crystal & space group & system & theory & remark & result \\
\hline
trigonal beryllium selenide & P-3m1 & - & r2SCAN+rVV10 & - & E_exf per unit area 15.7 meV/Å^2; E_exf per atom 45 meV/atom; IE (monolayer) 6.05 eV; χ (monolayer) 2.48 eV \\
SrSi6N8 & Imm2 & C on N's site, site 4d at 0 0.32 0.14 & r2SCAN with HSE06 band edges & - & (+/0) level relative to the valence band maximum 0.49 eV; (+/0) level's depth below the conduction band minimum 3.96 eV; (0/−) level relative to the valence band maximum 1.64 eV; (0/−) level's depth below the conduction band minimum 2.82 eV \\
tetragonal germanium(IV) oxide & - & (F_{O} + v_{Ge}) complex & PBE0 & the host may rearrange around F_O–v_Ge(0); F_O–v_Ge can rearrange into a lower defect & (0/2−) level relative to the valence band maximum 1.87 eV \\
triclinic GaPSeS₃ & P1 & Sᵢ defect, at the allowed chemical potentials that minimize its formation energy & r2SCAN with HSE06 band edges & further charges may be stable & defect formation energy E^f for a mid-gap Fermi level 1.32 eV \\
cubic barium monoselenide (211) surface & Pm-3m & BaSe termination above BaSe & r2SCAN+rVV10 & - & surface energy per unit area 0.6 J/m² \\
monoclinic Sr₃Pd₂Sb₄ (001) surface & C2/m & Sb termination above Sr & r2SCAN+rVV10 & - & scalar surface stress ½ Tr f (positive if tensile) 0.8 N/m \\
Gd3Y13O24 & C2 & (21-1) surface, ending in 3 O over 3 O, 3 O, 3 O and GdY5, from the bulk band edges & HSE06 & - & ionization potential (IP) 6.8 eV \\
monoclinic Sn₂OF₂ (110) surface & C2/m & F termination above Sn & r2SCAN+rVV10 & - & scalar surface stress ½ Tr f (positive if tensile) 0.1 N/m \\
rhombohedral YIrF₆ & R-3 & hole self-trapping & r2SCAN & - & EST 1.12 eV; energy level above the valence band maximum 2.33 eV; strain energy of the distorted lattice 1.21 eV \\
tetragonal La₅Cu₄AuAl₁₅ (001) surface & I4mm & Au termination above 2 Al & r2SCAN & - & vacuum work function 4.6 eV \\
orpiment (arsenious sulfide) & - & P_{S} defect, crystallographic site 4e, x/a = 0.17, y/b = 0.1, z/c = 0.15 & r2SCAN+rVV10 with HSE06 band edges & - & no-phonon line energy for electron trapping by the defect in charge state 0 1.47 eV; structural relaxation energy after a defect of charge 0 captures an electron 0.30 eV; mean phonon energy of the q → q − 1 electron-capture transition with q = 0 29 meV; Huang–Rhys factor S (lower bound, electron capture, q = 0) 10.3; classical barrier for nonradiative electron capture in the 0 charge state 1.17 eV; peak emission energy Eem for electron capture at charge 0 (if radiative) 1.18 eV \\
monoclinic divanadium pentoxide & C2/m & vanadium self-interstitial & r2SCAN+rVV10 with HSE06 band edges & further charges may be stable & (5+/3+) level relative to the valence band maximum 1.75 eV; (5+/3+) level's depth below the conduction band minimum 1.39 eV; (3+/2+) level relative to the valence band maximum 1.97 eV; (3+/2+) level's depth below the conduction band minimum 1.17 eV \\